First-principles data

We ran HISS on the (100) surface of YScAg₄ [Cmmm] (slab thickness = 10.2 Å) and found that its density of states within about 0.2 eV of the Fermi level is 0.518 states/eV per atom.
We ran HSE on CaRuCuSi₂ [I-4m2] and found that its density of states within about 0.2 eV of the Fermi level is 0.443 states/eV per atom.
We ran BEEF-vdW on the (100) surface of HfAu₅ [C2/m] (slab thickness = 17.6 Å) (remark: doubtful) and found that its density of states within about 0.2 eV of the Fermi level is 0.429 states/eV per atom.
We ran optB88-vdW on YSc₂Pd₃ [P4/mmm] and found that its density of states within about 0.2 eV of the Fermi level is 0.677 states/eV per atom.
When the (001) surface of TaNb2Ge6 [C222] (6.7 Å film) is calculated with HSE, the density of states within about 0.2 eV of the Fermi level is 0.666 states/eV per atom.
When the (100) surface of TiRu₄Ge₃ [I4/mmm] (slab thickness = 8.5 Å) is calculated with r2SCAN+SOC (remark: doubtful), the density of states within about 0.2 eV of the Fermi level is 0.548 states/eV per atom.
We ran AM05 on Au₂Cu₂SnBi [I4mm] and found that its density of states within about 0.2 eV of the Fermi level is 0.309 states/eV per atom.
When the (010) surface of TiV6Mo5 [Cmmm] (6.5 Å film) is calculated with r²SCAN, the density of states within about 0.2 eV of the Fermi level is 1.241 states/eV per atom.